When the (100) surface of Pb3O4 (space group Pbam) (13.6 Å film) is calculated with DFT-HSE06, the mean distance to the nearest neighbour is 2.199 Å, the distance between the film's outermost nuclei is 12.68 Å and the shortest distance between two atoms is 2.115 Å.

When tetragonal Zn4AgLa5(110) (space group #123) (t_film = 5.3 Å) is calculated with DFT-r2SCAN (remark: doubtful: the cells may differ in a second way, such as a distortion that only some of them made, so their differences needn't come from the stated change), the surface energy is 0.89 J/m².

When cubic SnRhZr6 (space group #200) is calculated with PBEsol+DMFT, the largest lasting moment of a d shell in the paramagnet is 0.014 μB and the largest instantaneous moment of a d shell is 1.261 μB.

When neutral Sn on the Al site in orthorhombic Al2SnO4 (space group #40) (42-site supercell, all Δμ = 0 relative to the elemental phases) is calculated with DFT-HSE06, the defect formation energy is 5.98 eV.

When cubic ordered LiHf0.25Ti0.75RhPb (space group #215) is calculated with DFT-PBEsol (remark: doubtful), the hole mass (harmonic mean over directions) is 0.987 m_e.

We ran HSE06@PBE on B substituting for Ge in GeSiO4 (space group Cm) (16.7% B) and found that its computed widest gap near the Fermi level is 4.576 eV, its computed gap between filled and empty levels is 1.791 eV, its net spin moment of the cell is 1 μB and its largest spin moment on one atom is 0.250 μB.

In the lab, undoped CuYO2 (phase not stated) shows an optical gap of 3.5 eV. We ran DFT-PBEsol on a Mn atom occupying an Y lattice site in hexagonal delafossite CuYO2 (1 in every 8 substituted) and found that its computed widest gap near the Fermi level is 1.034 eV and its computed gap between filled and empty levels is 0.000 eV.

We ran HSEsol on orthorhombic Zn2Ag3Mg3(100) (space group #71) (t_film = 6.7 Å) (remark: doubtful: it includes the strain energy of another functional's geometry) and found that its surface energy is 1.09 J/m².

We ran DFT-HSE06 on orthorhombic Ni5Pt2Mn3(110) (space group #47) (t_film = 8.4 Å) (remark: doubtful: the k-mesh, or the interpolation on it, may be too coarse) and found that its work function is 4.41 eV.

When a neutral Sr vacancy (10-fold site) in orthorhombic Sr2ZnAsBi (space group #36) (30-site supercell, all Δμ = 0 relative to the elemental phases) is calculated with DFT-HSE06 (remark: doubtful: it includes the strain energy of another functional's geometry), the defect formation energy is 4.10 eV.

We ran optB88-vdW on tetragonal RhCa2N2 (space group #139) and found that its volume is 16.0 Å³ per atom.

When orthorhombic Zn3CuSr (space group #63) is calculated with optPBE-vdW (remark: doubtful: it includes the strain energy of another functional's geometry), the energy of formation is -0.22 eV per atom.